First-principles data

| crystal | space group | case | theory | remark | result |
|---|---|---|---|---|---|
| tetragonal GaAlSb$_2$ | P$\bar{4}$m2 | Ga-site Ni, ordered alloy | DD-RSH-CAM | a further charge may be stable; this method missed its lab check | highest thermodynamically stable charge state 0.00 e; lowest charge state that is stable -1 e |
| chlorine incorporated in place of oxygen in an amorphous In-Ga-O network (In-to-Ga ratio of 3 to 1) | - | on a threefold-coordinated O site with Ga (1.81, 1.99 Å) and In (2.10 Å) neighbors in the pristine host | DFT-r2SCAN | a learned potential made the glass; not checked against measurements; one site in one model | Fermi level, counted upwards from the conduction band minimum, at which the ion takes two electrons and parts into a neutral O vacancy and a distant ion (charge +1) 0.65 eV |
| monoclinic ZrO2 | P21/c | F on O's site next to Ga on Zr's site, charge +1, spin 1/2, on the O site with 3 Zr at a mean 2.09 Å, about C1 symmetry, nucleus: Zr with 7 O at 2.04 to 2.33 Å, 2.33 Å from the atom with the most spin | DD-PBE0 on HSE06 geometries | a lower, rearranged state exists | quadrupole interaction constant eQV_zz/h for zirconium-91 -37.8 MHz; net unpaired spin inside the atomic Voronoi polyhedron -0.011 electrons |
| beta-Si3N4 | P63/m | Hf on Si's site next to a vacancy of N, on the N site with 3 Si neighbours at a mean 1.73 Å, net spin 1 μB at charge +2 and 0 μB at charge +1 | DFT-r2SCAN | one charge is never the lowest (negative U); one charge would lose its carrier to a band; this method missed its lab check | trap level E$_t$ − E$_v$ (2+/1+) -0.44 eV; trap depth E$_c$ − E$_t$ (2+/1+) 5.42 eV |
| amorphous InZnO_x (In/Zn = 1/2) | - | Zn atom (bonded to 4 O at 1.92 to 2.19 Å), quenched structure 6, no defects | DFT-r2SCAN | such values missed their lab check; a learned potential made the glass | ⁶⁷Zn NMR quadrupolar coupling parameter C_Q -22.0 MHz; asymmetry parameter η of the electric field gradient tensor 0.74 |
| Bi substituting for Ta in amorphous Ta$_{40}$W$_{35}$Si$_{25}$ | - | average over sites | DFT-r2SCAN | a learned potential made the glass | Bi Bader charge -0.31 e; Bader volume of Bi 21.1 Å3; magnetic moment of Bi 0 μ_B; NN distance around Bi 2.74 Å |
| alpha-Al$_2$O$_3$ | R$\bar{3}$c | Y-C pair (Y$_{\mathrm{Al}}$–C$_{\mathrm{Al}}$), charge 0, spin 1/2, about C1 symmetry, nucleus: C with 3 O at 1.38 to 1.39 Å, part of the defect and with the most spin | PBEsol on HSE06 geometries | - | A$_{iso}$(¹³C) 345 MHz; dipolar ¹³C hyperfine coupling constant T (A∥ = a$_{iso}$ + 2T) 71.8 MHz; net unpaired spin inside the atomic Voronoi polyhedron 0.612 electrons |
| gaseous P(NH2)(NHtBu)2 | - | name: aminobis(tert-butylamino)phosphine | B2GP-PLYP-D3(BJ)//ωB97X-D3(BJ) | not checked against measurements | vertical IE 7.81 eV; adiabatic ionization energy (AIE) 6.71 eV |
| atomic H adsorbed on Si-terminated tetragonal MoSi2(112) precovered with 3.6 (Cp) per nm² | - | surface cell area 1.65 nm² | r²SCAN+rVV10//rev-vdW-DF2 | the same calculation in rev-vdW-DF2 missed its lab check on clean surfaces; the search may have missed a lower arrangement of the layer; the clean surface's cell may differ in width | ΔΔE_ads vs. clean surface (positive = weaker binding) 0.33 eV |
| In-Ga-Zn oxide (amorphous, 5:1:6 metal atomic ratio) | - | O atom (bonded to 2 In and 2 Zn; 3.74 Å from the defect) at an O vacancy with one H 3.3 Å away (charge -1; as H on metal; the missing O was bonded to 2 In and 2 Zn; the metals nearest to the vacant site are In at 1.6 Å, Zn at 1.8 Å, Zn at 2.0 Å, Zn at 2.3 Å and Zn at 3.6 Å) | HSE06 on r²SCAN geometries | such values missed their lab check; a learned potential made the glass; it may ionize in a larger cell; metals trap two of the electrons, and in HSE06 such forms are almost never as stable as charge +1 | NQCC C_Q for ¹⁷O 3.25 MHz |
| aqueous-phase reaction of OH⁻/N(CH$_3$)$_4$⁺ with the low-k OSG model cluster Si(OH)$_2$F–CH$_3$ that breaks the Si–C bond | - | associative mechanism, 3 additional explicit waters, preformed etchant complex at 1 mol/L | r²SCAN-D4/SMD//B3LYP-D4 | this method missed its lab check; B3LYP-D4 and ωB97M-V disagree, so the saddle may be misplaced | ΔG‡ at 25 °C (maximum rise in G from the reactants or any prior minimum) 127.7 kJ mol⁻¹; log10 of the reaction rate per bond in 1/s from the Eyring equation at 25 °C with the preassociated etchant complex at 1 M -9.6 |
| hexagonal La$_2$O$_3$ | P$\bar{3}$m1 | O-site C, spin magnetic moments of 1 and 2 μB in charge states +1 and 0, respectively, metastable in charge state +1 | DFT-HSE06 | one charge is never the lowest (negative U); a lower electronic state was found; such barriers missed their lab check, and real ones can be far lower | Marcus-theory energy barrier to electron capture, initial charge +1 2.47 eV |
| Al(CH$_3$CH(CH$_2$)CH$_3$)F* and F* formation from Al(CH$_3$CH(CH$_2$)CH$_3$)F$_2$* on the RuAl(110) surface terminated by aluminum and ruthenium | - | - | optB88-vdW//rev-vdW-DF2 | the same calculation in rev-vdW-DF2 missed its lab check; the top lies below the separated reactants or products | intrinsic activation energy of the surface step, from the adsorbed reactant 0.45 eV; E$_{TS}$ relative to the gas-phase reactant -1.45 eV |
| gaseous W(CO)5(SMe2) | - | name: pentacarbonyl(dimethyl sulfide)tungsten | PBE0-D3(BJ)//ωB97X-D3(BJ) | not checked against measurements | vertical IE 7.66 eV; adiabatic ionization energy (AIE) 7.51 eV; electron affinity (vertical) 0.41 eV; AEA to a weakly bound anionic complex of fragments 0.86 eV; VDE of the anionic complex of weakly interacting fragments 2.59 eV |
| gas-phase reaction Nb(CH$_3$O)$_5$ + HCOOH → Nb(CH$_3$O)$_4$(HCOO) + CH$_3$OH | - | - | ωB97X-D3(BJ) | - | entropy of reaction at 298 K and 1 bar -17.7 J/(mol K); ΔZPE of reaction 0.9 kJ mol⁻¹ |
| rhombohedral ZnInGaO$_4$ | R3m | Zn-site vanadium, ordered host, defect charge +1, spin moment 2 μ$_B$ per defect, carrier scattering of phonons omitted, defect density 1E20/cm³, direction-averaged | r²SCAN + T-matrix and Boltzmann transport | this method missed its lab check on dopants that give free carriers; leaves out scattering by the defect's spin or reorientation; the real, disordered material conducts heat much less well | κ$_L$ (300 K, defect mass perturbation only) 23.7 W/mK |